SrFCl (No. 129) | SevenNet-l3i5 (machine-learned potential) | formation energy per atom: -3.29 eV/atom
Al3B5C (No. 38) | revPBE (remark: doubtful: it includes the strain energy of another functional's geometry) | formation energy per atom: 0.13 eV/atom
LaYS3 (lanthanum yttrium sulfide) (No. 156) | GGA-PBE | formation energy per atom: -2.08 eV/atom
Zr3CN2 (No. 12) | GGA-PBEsol | formation energy per atom: -1.66 eV/atom
Nb3TiO8 (No. 215) | rSCAN (remark: doubtful: it includes the strain energy of another functional's geometry) | formation energy per atom: -2.73 eV/atom
HfSn3O8 (No. 47) | r²SCAN (remark: doubtful: it includes the strain energy of another functional's geometry) | formation energy per atom: -2.21 eV/atom
PbZnSe2 (No. 187) | DFT-LDA (remark: doubtful: it includes the strain energy of another functional's geometry) | formation energy per atom: -0.32 eV/atom
Ba2HgAl2O6 (No. 166) | MACE-MPA-0 (machine-learned potential) | formation energy per atom: -2.26 eV/atom